Calculated properties

When the (11-20) surface of IrF3 (space group R-3c) (12.4 Å film) is calculated with HISS+SOC, the computed direct gap E_g,dir is 3.297 eV.